Crystal  System  Method  Remark  E$_{TS}$(covered) − E$_{TS}$(clean), both relative to the gas phase [eV]
elementary step N$_2$H$_4$* + F* ⟶ NH$_2$NH* + HF* on F-precovered Ir(211) at 12.8 F per nm²  simulation cell of 1.09 nm² in the surface plane  r²SCAN+rVV10//rev-vdW-DF2  the same calculation in rev-vdW-DF2 missed its lab check on clean surfaces' barriers; the layer rearranges into a higher form than its reference, and a lower one may exist; it binds differently on the clean surface  0.32
the reaction Si3H8* → SiH3SiH2SiH2* + H* on Si-terminated tetragonal MoSi2(112) precovered with 8.1 Cl per nm²  1.24 nm² cell  optB88-vdW//rev-vdW-DF2  the same calculation in rev-vdW-DF2 missed its lab check on clean surfaces' barriers; the layer has a lower arrangement that the search missed; the surface itself rearranges; the layer rearranges into a higher form than its reference, and a lower one may exist; may include a further rebuilding of the surface; it binds differently on the clean surface  1.36
the reaction SiH3N(CH3)2* → SiH2N(CH3)2* + H* on Si-terminated MnP-type RhSi(011) (axes b < a < c) precovered with 12.6 Si per nm²  1.58 nm² cell  rev-vdW-DF2  this method missed its lab check on clean surfaces' barriers; the search may have missed a lower arrangement of the layer; it binds differently on the clean surface  1.22
SiH$_3$Cl* → SiH$_2$Cl* + H* on Ni-precovered Ni/Si-terminated NiSi(111) (7.8 Ni/nm²)  simulation cell of 1.16 nm² in the surface plane  r²SCAN+rVV10//rev-vdW-DF2  the same calculation in rev-vdW-DF2 missed its lab check on clean surfaces' barriers; the saddle is mainly another motion than the bond's breaking; it binds differently on the clean surface; the clean surface's value is doubtful  -1.68